amorphous gallium zinc oxide with an atomic Ga:Zn ratio of 1:2, O atom (bonded to 4 Zn; to 5 Zn without the defect; 2.81 Å from the defect) at an O vacancy (charge 0; the missing O was bonded to 1 Ga and 3 Zn; nearest metals Zn at 1.6 Å, Zn at 1.7 Å, Ga at 1.8 Å, Zn at 2.3 Å and Zn at 3.5 Å) / LAK on r²SCAN geometries (remark: such values missed their lab check; a learned potential made the glass) / quadrupole coupling C_Q of ¹⁷O: 3.11 MHz
alpha-quartz silicon dioxide [P3$_2$21], Hf$_{Si}$-N$_{O}$ complex, charge +2, spin 1/2, about C1 symmetry, nucleus: Si with 3 O at 1.58 to 1.70 Å and 1 N at 1.80 Å, 1.8 Å from the atom with the most spin / DFT-HSE06 / net spin on the atom (in its Voronoi cell): 0.011 electrons / net s spin on the atom (in its PAW sphere): -0.002 electrons / net p spin on the atom (in its PAW sphere): -0.003 electrons / net d spin on the atom (in its PAW sphere): 0.005 electrons